Computed values

Compound & Space group & Functional & Result \\
\hline
C$_{14}$H$_{12}$CdN$_8$S$_2$ & C2/c, No. 15 & r²SCAN+rVV10 & calculated least direct gap 3.82 eV \\
C$_8$H$_{20}$AuF$_6$N$_4$P & C2/m, No. 12 & HSE06 hybrid DFT & calculated least direct gap 4.78 eV; calculated band gap with spin-orbit coupling 4.62 eV; calculated least direct gap with spin-orbit coupling 4.73 eV \\
AsBaFe$_2$P & I4mm, No. 107 & HSE06 hybrid DFT & calculated least direct gap 0.45 eV \\
(C6H10N2)Br2 & P-1 & HSE06 hybrid DFT & calculated least direct gap 4.86 eV; calculated band gap with spin-orbit coupling 4.68 eV \\